DFT results

crystal  space group  case  method  remark  result
SiMeCl3 adsorbed on hydroxylated monoclinic HfO2(-111), with 2.3 terminal OH and 2.3 bridging OH per nm²  -  coverage 0.76 per nm², intact  rev-vdW-DF2//r²SCAN+rVV10  not checked against measurements; at best metastable, as a reacted form is lower in r2SCAN+rVV10  adsorption energy (negative if bound) -1.06 eV
wet-etch step in which the Ge-O bond of the SiGe oxide model Ge(OH)2F-OSiH3 is acid-hydrolyzed with aqueous H3O⁺  -  associative pathway, 3 additional explicit waters, etchant concentration 1 mol/L  PBE0-D3(BJ)/SMD//B3LYP-D4  this method missed its lab check; probably too high, as the hydronium must stay beside the bond  Gibbs energy of the product complex relative to the separated reactants (25 °C) 39.3 kJ/mol
layer-ordered wurtzite ZnO with Mg on 50% of cation sites, filling one basal plane after the next adjacent one  -  Zn24Mg24O48 supercell, zero stress, monodomain  LDA  not checked against measurements  piezoelectric constant e33 1.60 C/m²; piezoelectric constant e31 -0.65 C/m²; piezoelectric constant e15 -0.48 C/m²; piezoelectric constant e31,f of a clamped film -1.60 C/m²
rock-salt MgO  -  P incorporated on the O sublattice (P_O), charge +2, spin 1/2, about C2 symmetry, nucleus: Mg with 5 O at 1.93 to 2.18 Å and 1 P at 2.41 Å, 2.41 Å from the atom with the most spin, mean of 2 alike  DD-PBE0 on HSE06 geometries  this charge is never the stable one; the isotropic part lacks core polarization  isotropic ²⁵Mg hyperfine coupling a -9.50 MHz; axial ²⁵Mg hyperfine coupling b (A∥ = a + 2b) -2.08 MHz
two-atom system of uncharged F and Ga in free space  -  pair energy minus the sum of the isolated-atom energies, lowest state found  scalar-relativistic CCSD(T)  not checked against measurements  interaction energy (0.45 Å apart) 749.7 eV; interaction energy (0.5 Å apart) 545.4 eV; interaction energy (0.6 Å apart) 307.1 eV; interaction energy (0.7 Å apart) 183.3 eV; interaction energy (0.8 Å apart) 112.1 eV; interaction energy (0.9 Å apart) 65.00 eV
platinum film strained to the in-plane lattice constant of bare TiC(100)  -  -  r²SCAN+rVV10  -  biaxial misfit strain (positive if stretched) (against its own fcc (100)) 10.1 %; biaxial misfit strain (positive if stretched) (against bcc (100) at the same volume per atom) -1.9 %
4H-SiC  -  Cu incorporated on the Si sublattice (Cu_Si), Si_h site, net magnetic moment 2 μB when the charge is -1 and 1 μB when it is -2  r2SCAN  such barriers missed their lab check, and real ones can be far lower  Marcus capture barrier (electron capture at charge -1) 0.52 eV; Marcus capture barrier (hole capture at charge -2) 1.93 eV
L12 LaSn3  Pm-3m, no. 221  geometry optimized at the r²SCAN level  r2SCAN  -  ballistic conductance per area (across the (001) plane) 0.794 ×10¹⁵ S/m²; ballistic conductance per area (across the (110) plane) 0.775 ×10¹⁵ S/m²; ballistic conductance per area (across the (111) plane) 0.771 ×10¹⁵ S/m²
gaseous MoO(OH)  -  name: hydroxooxomolybdenum  ωB97M-V//ωB97X-D3(BJ)  -  Mo 5s share of the extra electron's orbital in the relaxed anion 66 %; Mo 4d share of the extra electron's orbital in the relaxed anion 25 %; O 2p share of the extra electron's orbital in the relaxed anion 5 %; root-mean-square radius of the extra electron's orbital in the relaxed anion 2.2 Å
second transition state in the aqueous cleavage of the Si-O bond of SiF3-OPO(OH)2 (a cluster model of phosphosilicate glass) by acid hydrolysis with H3O⁺  -  3 further explicit waters, etchant at 1 mol/L, associative path; at this point: 2 H transfers  B3LYP-D4/C-PCM  -  Si-O distance (bond to the leaving group) 1.744 Å; magnitude of the imaginary frequency 259 cm-1
uncovered (111) face of rhodium  -  C atom (in C2H5; bonded to 3 H and C) of reacted ZnEt2 (split into C2H5Zn (on Rh) and C2H5 (on Rh)), at a coverage of 1.01/nm²  r²SCAN+rVV10  other products may be lower  shortest bond length C-H 1.09 Å; longest bond length C-H 1.12 Å; bond length C-C 1.52 Å; height above the adsorbate-free surface's top heavy atom 2.6 Å
L1₁-ordered PtCu  -  (10-10)-oriented single crystal, current direction [-12-10], completely diffuse boundary scattering at the surfaces  r²SCAN + a Boltzmann size-effect model  not checked against measurements; its bulk resistivity comes from a calculation that missed its lab check  square-wire resistivity at 295 K (5 nm wide) 9.91 μΩ cm; square-wire resistivity at 295 K (10 nm wide) 6.84 μΩ cm; square-wire resistivity at 295 K (20 nm wide) 5.09 μΩ cm